Formula & Symmetry & System & Theory & Remark & Result \\
\hline
CaS$_4$Y$_2$ & Pnma & evaluated at temperature T = 300 K & DFT (r2SCAN) & - & median mean free path (MFP) of heat-conducting phonons 28 nm; median velocity of the phonons responsible for heat conduction 2.8 km s⁻¹; median phonon lifetime (heat-carrying modes) 8.5 ps \\
LiTl2CuSe4 & I-4 & at 300 K & r2SCAN+rVV10 & - & frequency at which the normalised accumulated lattice thermal conductivity reaches 50% 21 cm-1; frequency at which the normalised accumulated lattice thermal conductivity reaches 90% 53 cm-1 \\
C10H8AgN3O2 & P2/c & n-type conduction & HSE06 with spin–orbit coupling & - & absolute Seebeck coefficient S(T = 600 K) at doping level N = 1e+18 cm⁻³ -723 μV/K; absolute Seebeck coefficient S(T = 600 K) at doping level N = 1e+19 cm⁻³ -524 μV/K; absolute Seebeck coefficient S(T = 600 K) at doping level N = 1e+20 cm⁻³ -327 μV/K; absolute Seebeck coefficient S(T = 600 K) at doping level N = 1e+21 cm⁻³ -138 μV/K \\
Er6CoBr10 & P-1 & - & r2SCAN+rVV10 & - & one-dimensional rms displacement of Er atoms at 298 K 0.104 angstrom; one-dimensional rms displacement of Co atoms at 298 K 0.090 angstrom; one-dimensional rms displacement of Br atoms at 298 K 0.136 angstrom \\
Ca$_3$Cu$_2$O$_5$ & Immm & O 1s core-level photoemission, reference: IrO2, in space group 136 & DFT (r2SCAN) & - & binding energy below the valence band edge 528.58 eV; core-electron binding energy shift (ΔCEBE) -1.42 eV; ΔBE (initial-state contribution) -2.44 eV; final-state contribution to the CLS 1.02 eV \\
perovskite lanthanum rhodium oxide & - & p-type carriers & r2SCAN with spin–orbit coupling & The undoped crystal's own electrons and holes change the coefficient by 10 μV/K or more up to 10¹⁸ per cm³ at 600 K and up to 10¹⁹ at 900 K, and the second set's often at heavier doping and lower temperature too. Those values, of which some even have their sign reversed, hang on the gap, and on giving electrons and holes the same relaxation time. r2SCAN usually makes a gap too narrow. HSE06 gives these bands a gap of 2.12 eV & absolute Seebeck coefficient S(T = 300 K) at doping level N = 1e+18 cm⁻³ 609 μV/K; absolute Seebeck coefficient S(T = 300 K) at doping level N = 1e+19 cm⁻³ 412 μV/K; absolute Seebeck coefficient S(T = 300 K) at doping level N = 1e+20 cm⁻³ 224 μV/K; absolute Seebeck coefficient S(T = 300 K) at doping level N = 1e+21 cm⁻³ 90 μV/K \\
La$_6$Mg$_{23}$P & Fm-3m & - & DFT (r2SCAN) & - & average on-site force constant of La 67 N/m; average on-site force constant of Mg 53 N/m; average on-site force constant of P 97 N/m \\
B$_7$FO$_{13}$Zn$_3$ & R3c & evaluated at temperature T = 600 K & DFT (r2SCAN) & - & median mean free path (MFP) of heat-conducting phonons 27 nm; median velocity of the phonons responsible for heat conduction 4.4 km s⁻¹; median phonon lifetime (heat-carrying modes) 4.9 ps \\
orthorhombic SiP2 & Pnma & - & r2SCAN+rVV10 and r2SCAN & - & effective longitudinal optical phonon frequency 55 meV \\
Sr3SF3 & R-3 & - & DFT (r2SCAN) & - & strongest IR peak position 194 cm-1; intensity of the strongest infrared line 845 km/mol; summed IR intensity ΣI_IR 2079 km/mol; frequency of the highest polar LO mode 339 cm-1 \\
sodium tetratungstate & C2/m & - & r2SCAN with spin–orbit coupling & - & largest principal value of the undoped σ/τ tensor at 900 K 0.0014 ×10¹⁸ per Ω m s; σ$_2$/τ (undoped, 900 K) 0.00014 ×10¹⁸ per Ω m s; undoped electrical conductivity normalised by relaxation time τ (third principal axis, 900 K) 3e-07 ×10¹⁸ per Ω m s \\
As$_2$Be & P2$_1$/c & evaluated at temperature T = 300 K & DFT (r2SCAN) & - & intragrain lattice thermal conductivity along a for a grain size of 100 nm 7.3 W/(m·K); κ$_L$ ∥ b (within one 100 nm grain) 10 W/(m·K); κ$_L$ ∥ c (within one 100 nm grain) 18 W/(m·K) \\
As$_3$BrHg$_2$ & C2/c & p-type carriers & r2SCAN with spin–orbit coupling & The undoped crystal's own electrons and holes change the coefficient by 10 μV/K or more up to 10¹⁸ per cm³ at 900 K, and the second set's often at heavier doping and lower temperature too. Those values hang on the gap, and on giving electrons and holes the same relaxation time. r2SCAN usually makes a gap too narrow. HSE06 gives these bands a gap of 1.45 eV & maximum S²σ/τ at room temperature for abs(S) ≥ 100 μV/K 17 ×10¹⁰ W/(m K² s) \\
CsF$_3$Tl & Fm-3m & - & DFT (r2SCAN) & has imaginary modes & high-frequency dielectric constant ε$_∞$ 2.87; optical index n 1.69; optical birefringence 0.000; below-gap reflectance 0.066; electronic polarizability 10.1 Å³ per formula unit; frequency of the highest polar LO mode 428 cm-1 \\
RbBrF6 & R-3m & electrons & HSE06 with spin–orbit coupling & The electrons are so heavy that they may hop rather than move in bands, which the calculation assumes & absolute Seebeck coefficient S(T = 600 K) at doping level N = 1e+18 cm⁻³ -815 μV/K; absolute Seebeck coefficient S(T = 600 K) at doping level N = 1e+19 cm⁻³ -616 μV/K; absolute Seebeck coefficient S(T = 600 K) at doping level N = 1e+20 cm⁻³ -418 μV/K; absolute Seebeck coefficient S(T = 600 K) at doping level N = 1e+21 cm⁻³ -217 μV/K \\
Ba$_2$NbO$_6$V & I4/mmm & - & r2SCAN+U & - & nearest-neighbour Nb–O distance 2.00 angstrom; nearest-neighbour V–O distance 2.01 angstrom; nearest-neighbour Ba–O distance 2.84 angstrom \\